Computed values

MgTaIr2 in Pmmm by r2SCAN → plasma energy ħω_p 5.58 eV, Fermi velocity v_F (rms) 6.26 ×10⁵ m/s, λ × ρ_0 11.1 ×10⁻¹⁶ Ω m², plasma frequency along the direction where it is lowest 2.48 eV, largest principal plasma frequency 7.33 eV, ρλ product along the best axis 7.15 ×10⁻¹⁶ Ω m²
LiLa4CoO8 in Cmmm by r2SCAN+U shifted to the HSE06 gap → refractive index for 589 nm light polarised parallel to the a-axis 2.22, index of refraction along b at a wavelength of 589 nm 2.18, c-axis refractive index at 589 nm 2.22
Sc6IrPd5 in Cmmm by r2SCAN → avg. Bader charge (Sc) 1.61 e, avg. Bader charge (Ir) -2.12 e, avg. Bader charge (Pd) -1.50 e
Rb2TlCo2F7 in Imm2 by r2SCAN+U → largest sphere-integrated spin magnetisation 2.63 Bohr magnetons, energy of the lowest competing magnetic order relative to the lowest altermagnetic order -29 meV per magnetic atom
SrSi in Pnma by r2SCAN → ρλ figure of merit along the worst transport axis 97.0 ×10⁻¹⁶ Ω m²
SrIrO3 in R-3c by r2SCAN → Ir local moment 0.47 Bohr magnetons, O local moment 0.11 Bohr magnetons
Sr2Bi2O2S3 in C2/m by r2SCAN shifted to the HSE06 gap with spin–orbit coupling → RI (long-wavelength limit) 2.82, electronic dielectric constant 7.95, refractive index at 589 nm 3.36, Δn (long-wavelength limit) 0.844, double refraction for 589 nm light 1.487, photon energy hν at the 1 per micron onset of direct absorption 1.72 eV
CaRuRhGe2 in I-4m2 by r2SCAN → interband ε_2 at 3 eV 9.9, interband ε_2 at 5 eV 7.1
Ag3NiPd3O8 in C2/m by r2SCAN+U → Ag 4d partial density of states at the Fermi level per eV per Ag atom 0.031, Ni 3d partial density of states at the Fermi level per eV per Ni atom 0.032, Pd 4d partial density of states at the Fermi level per eV per Pd atom 0.51, O 2p partial density of states at the Fermi level per eV per O atom 0.15
Cs3K2NpF9 in P-3m1 by r2SCAN+U → average QTAIM atomic volume of Cs 38.4 Å^3, average QTAIM atomic volume of K 18.4 Å^3, average QTAIM atomic volume of Np 16.7 Å^3, average QTAIM atomic volume of F 18.5 Å^3
Ni2CuGe4 in R-3m by r2SCAN → magnitude of e²qQ/h at the Cu site 27.3 MHz, highest-frequency Cu NQR line 13.6 MHz
ScNi6In6 in Immm by r2SCAN → cell volume per atom 16 Å³ per atom
LiUI4Br2 in C2/m by HSE06 → computed E_g 1.9 eV
Ba2IrPd3Sb4 in P-4m2 by r2SCAN → hyperbolic bandwidth 0.06 eV, mean ε2 over 800–2500 nm (interband only, no Drude term) 27
Li3NdTb2Se6 in C2/m by r2SCAN → E_form -1.9 eV/atom
orthorhombic RbClO4 by r2SCAN shifted to the HSE06 gap → RI (long-wavelength limit) 1.54, electronic dielectric constant 2.38, refractive index at 589 nm 1.55, Δn (long-wavelength limit) 0.008, double refraction for 589 nm light 0.008, V-number 80 [lab value: refractive index 1.4701 (at 589 nm)]
Y5Mg4Ru4 in I4/m by r2SCAN → second-order elastic constant C11 111 GPa, second-order elastic constant C12 54.9 GPa, second-order elastic constant C13 70.8 GPa, second-order elastic constant C33 108 GPa, second-order elastic constant C44 41.9 GPa, second-order elastic constant C66 40.5 GPa
Gd3ONSe2 in C2/m by r2SCAN → slope of E_g versus pressure -26.8 meV/GPa, computed V(dE_g/dV) 1.85 eV, computed rate of change of the minimum vertical gap with the natural logarithm of volume 2.01 eV, d ln M/d ln V 0.02, bulk modulus 69.1 GPa
Ba2AlSe4 in P2_1/c by r2SCAN+rVV10 → Ba 5p electron count per atom (filled states) 6.0, DOS-weighted average of E − E_VBM over occupied Ba 5p states -12.44 eV, Al 3p electron count per atom (filled states) 1.7, Se 4p electron count per atom (filled states) 5.0, DOS-weighted average of E − E_VBM over occupied Se 4p states -1.88 eV
La2Ge2Se in R-3m by r2SCAN+rVV10 → N(E_F) 0.39 per eV per atom
Ag2InAl in C2/m by r2SCAN → N(E_F) 0.31 per eV per atom
RbC6O2Br4 in P2_12_12_1 by r2SCAN → average QTAIM atomic volume of Rb 28.1 Å^3, average QTAIM atomic volume of C 9.2 Å^3, average QTAIM atomic volume of O 17.6 Å^3, average QTAIM atomic volume of Br 36.1 Å^3
La2Pd3AuAl4 in P-4m2 by r2SCAN → minimum palladium–aluminum bond distance d_min 2.51 Å, minimum gold–aluminum bond distance d_min 2.57 Å, minimum lanthanum–palladium bond distance d_min 3.37 Å
PbCmV2O8 in I-4m2 by HSE06 → computed minimum vertical gap between the valence and conduction bands 1.04 eV
Zr8Fe2Zn in C2/m by r2SCAN → avg. Bader charge (Zr) 0.66 e, avg. Bader charge (Fe) -1.91 e, avg. Bader charge (Zn) -1.47 e
Hf3Co2Ni3 in P-62m by r2SCAN → net magnetic moment μ 0.0 μB/atom
MgZrRhZn in F-43m by r2SCAN → minimum magnesium–rhodium bond distance d_min 2.80 Å, minimum magnesium–zinc bond distance d_min 2.80 Å, minimum zirconium–rhodium bond distance d_min 2.80 Å
NpO3F2 in C2/m by r2SCAN+rVV10 → E_form -2.5 eV/atom
Mg3ZnBi in P21/m by r2SCAN → second-order elastic constant C11 61.0 GPa, second-order elastic constant C12 27.1 GPa, second-order elastic constant C13 39.8 GPa, second-order elastic constant C22 88.0 GPa, second-order elastic constant C23 19.2 GPa, second-order elastic constant C33 64.6 GPa
La3SiTe2 in Fddd by r2SCAN+rVV10 → electronic density of states N(E_F) with SO coupling 0.38 per eV per atom
Cu2SnS3 in Fdd2 by r2SCAN → bulk elastic modulus 75 GPa
In4GaBi2 in Cmmm by r2SCAN+rVV10 → cell volume per atom 28 Å³ per atom